Calculated properties

DFT (LDA) predicts that the trigonal SnGe₃(112̄0) surface (P3m1) (4.2 Å film, hydrogen-capped) has an electron affinity (EA) of 2.83 eV.
DFT-PBEsol predicts that the orthorhombic RbKCu₂O₄(010) surface (Amm2) (4.7 Å film) has an electron affinity (EA) of 2.15 eV.
RPBE predicts that the (11-20) surface of alpha-GeTe (R3m) (10.6 Å film) has an electron affinity (EA) of 4.08 eV. Measurements on GeTe (R3m) find an electron affinity of 4.2 eV (2e+20 carriers per cm³, from Al-Al2O3-GeTe junction, tunnelling).
DFT-r2SCAN predicts that the (010) surface of GaAlAsP (Cm) (17.7 Å film) has an electron affinity (EA) of 4.22 eV.
HSE06@PBE predicts that a two-dimensional structure of orthorhombic Sb₂Se₃ (Pnma) (2 layers) has an electron affinity (EA) of 4.04 eV. As measured, Sb2Se3 (Pnma) has an electron affinity of 4.15 eV.
DFT (LDA) predicts that the orthorhombic Si₃GeSn₂(100) surface (Imm2) (8.2 Å film, hydrogen-capped) has an electron affinity (EA) of 3.81 eV.
DFT-PBEsol gives the (10-11) surface of corundum-type In2O3 (R-3c) (4.6 Å film) an electron affinity (EA) of 5.00 eV. As measured, In2O3 (Ia-3) has an electron affinity of 4.5 eV.
DFT-PBE gives the cubic C(111) surface (Fd3̄m) (14.4 Å film, hydrogen-capped) an electron affinity (EA) of 0.87 eV.